single oxygen vacancy flanked by 2 N that substitute for 2 O, near the interface of amorphous HfO₂ on amorphous InGa₃Zn₂O₈, within non-crystalline InGa₃Zn₂O₈, 0.7 Å from interface no. 1 / r2SCAN meta-GGA (remark: one site in one model; shallow levels aren't counted; involves a charge at which two N have bonded as N2 or its anion; the defect moves or rebonds away from this site; includes a wider rearrangement of the stack) / stable charge state at the VBM of amorphous InGa₃Zn₂O₈: 5 e